Calculated properties

hafnium tin oxide (HfSn3O8) (P2/m, no. 10), gallium on the tin site (site 2 of 2), 1 of 6 replaced
functional: DFT-PBEsol
a: 4.769 Å
unit-cell parameter b: 3.180 Å
lattice constant c: 9.548 Å
doped-site bond distance d_avg, averaged over the 6 nearest neighbours: 2.011 Å
volumetric strain based on volume per atom: -1.553 %

Sb2Ge3O9, Si substituting for Ge in a sheet, 1 in 6
functional: DFT (r2SCAN)
a: 7.212 Å
unit-cell parameter b: 7.271 Å
distance between the outermost atomic planes: 4.816 Å
doped-site bond distance d_avg, averaged over the 4 nearest neighbours: 1.625 Å
per-atom area change ΔA/A0: -0.662 %

intermetallic AgCu2AuSn2 (I4mm, no. 107)
functional: PET-OMAD-S (machine-learned potential)
Voigt–Reuss–Hill shear modulus: 20.44 GPa
modulus of elasticity (Hill average): 57.26 GPa
elastic stiffness coefficient c11: 126.7 GPa
elastic stiffness coefficient c12: 73.43 GPa
elastic stiffness coefficient c13: 76.43 GPa
elastic stiffness coefficient c33: 165.0 GPa

yttrium scandium indium nitride (YScInN3) (I4mm, no. 107), neutral antisite scandium on the yttrium sublattice, vs. pure elements, 30 atoms/cell
functional: DFT-PBEsol
ΔEf: -0.37 eV

Li2AgCd (F-43m), (100) surface, 6.9 Å film
functional: rev-vdW-DF2
remark: doubtful
near-Fermi-level density of states (DOS, window half-width ≈ 0.2 eV): 0.464 states/eV per atom

BNT (C2/m, no. 12), fluorine on the oxygen site (3-fold site), 1 of 18 replaced
functional: DFT-PBE
total spin magnetic moment of the cell: 1 μB

GeBi2Te4 (R-3m, no. 166), sheet, N = 2 layers
functional: LDA+SOC
remark: doubtful: the gap is so narrow that the bands may be crossed or inverted
calculated Eg^dir: 0.064 eV
experiment: bulk GeBi2Te4 (R-3m): band gap 0.18 eV

HfZrSiGeO8 (I-4m2, no. 119)
functional: MACE-MPA-0 (machine-learned potential)
elastic stiffness coefficient c44: 85.43 GPa
highest zone-center phonon frequency of the computed cell: 931.9 1/cm
excess enthalpy over a mechanical mixture of I-4m2 HfZrSi2O8 and I-4m2 HfZrGe2O8: 4.673 meV per atom
polycrystalline Poisson's ratio ν (Hill average): 0.312
speed of sound (longitudinal, polycrystalline): 7.293 km/s
polycrystalline transverse sound velocity: 3.812 km/s

Al6P3Sb2As (Pm)
functional: DFT-PBE
remark: doubtful
me*: 0.23 mₑ

ordered Ge0.875Si0.125 (C2/m, no. 12), (001) face, hydrogen-terminated film, 8.0 Å thick
functional: DFT-PBEsol
VBM depth below vacuum: 4.48 eV

Cs2TiBrICl4 (I4mm), (100) surface, 14.8 Å film
functional: B3LYP
VBM depth below vacuum: 6.89 eV

PdPtAsI (R3m, no. 160), sheet, N = 2 layers
functional: optB88-vdW
near-Fermi-level density of states (DOS, window half-width ≈ 0.2 eV): 0.414 states/eV per atom